First-principles data

amorphous InGaZnO_x (In/Ga/Zn molar ratio 5/1/3), Ga atom (bonded to 5 O; 3.85 Å from the defect) at an O vacancy (charge +2; the missing O was bonded to 1 Ga and 2 Zn; nearest metals Zn at 2.4 Å, Ga at 2.5 Å, Zn at 2.7 Å, Zn at 3.0 Å and Zn at 3.4 Å)
functional: r2SCAN meta-GGA
remark: such values missed their lab check; a learned potential made the glass; includes a lasting rearrangement of the glass
quadrupole interaction constant C_Q of the ⁷¹Ga nucleus: -28.4 MHz
asymmetry parameter η of the electric field gradient tensor: 0.32

Si, substitutional zinc atom adjacent to a substitutional indium atom, charge 0, spin 1/2, about Cs symmetry, nucleus: Si with 4 Si at 2.35 to 2.36 Å, 3.78 Å from the atom with the most spin, mean of 2 alike
functional: HSE06 hybrid DFT
remark: the cell is far too small for this state; the isotropic part lacks core polarization
²⁹Si isotropic hf coupling (A<sub>xx</sub> + A<sub>yy</sub> + A<sub>zz</sub>)/3: -2.90 MHz
anisotropic ²⁹Si hyperfine constant b (A∥ = a + 2b): -2.14 MHz